Computed values

H2ZnSO5 in P-1, (100)-plane biaxial strain: -3.6% by r2SCAN → longest Zn bond length in the first coordination shell 2.205 angstrom, ε⊥ (normal to the (100) plane) 3.230 %
Sn5ZnO6 in Pmm2, +2% uniaxial strain parallel to [010] by r2SCAN+D3(BJ) → longest Zn bond length in the first coordination shell 2.042 angstrom, average lateral strain -0.861 %
CdZn2O3 in Imm2, (001)-plane biaxial strain: +0.75% by PBEsol → longest Zn bond length in the first coordination shell 1.982 angstrom, ε⊥ (normal to the (001) plane) -1.220 %
Zn7S6Se in Imm2, (001)-plane biaxial strain: -0.5% by r2SCAN → longest Zn bond length in the first coordination shell 2.435 angstrom, ε⊥ (normal to the (001) plane) 0.580 %
ordered Cd0.25Zn0.75S in Pm, (100)-plane biaxial strain: -0.8% by PBEsol → longest Zn bond length in the first coordination shell 2.346 angstrom, ε⊥ (normal to the (100) plane) 0.572 %
CdZn3O4 in Cm, +1% uniaxial strain along [100] by PBE → longest Zn bond length in the first coordination shell 2.065 angstrom, average lateral strain -0.369 %
ZnAl6SiN8 in Pm, (010)-plane biaxial strain: -0.75% by PBE → longest Zn bond length in the first coordination shell 2.080 angstrom, ε⊥ (normal to the (010) plane) 0.495 %
ZnSiO3 in Cm, -1% biaxial strain in the (001) plane by PBEsol → longest Zn bond length in the first coordination shell 2.168 angstrom, ε⊥ (normal to the (001) plane) 0.685 %
Cd2SnZnO4 in Pm, (001)-plane biaxial strain: +2.4% by r2SCAN+D3(BJ) → longest Zn bond length in the first coordination shell 2.054 angstrom, ε⊥ (normal to the (001) plane) -3.487 %
Cd2Zn2Se3Te in Cm, -4.5% biaxial strain in the (001) plane by r2SCAN → longest Zn bond length in the first coordination shell 2.599 angstrom, ε⊥ (normal to the (001) plane) 4.627 %
Mg3Cd3Zn2S8 in C2/m, under 3 GPa by PBE → longest Zn bond length in the first coordination shell 2.585 angstrom, volume change -3.593 %
MgZn2O3 in Cm, +3.6% biaxial strain in the (100) plane by r2SCAN → longest Zn bond length in the first coordination shell 2.016 angstrom, ε⊥ (normal to the (100) plane) -3.925 %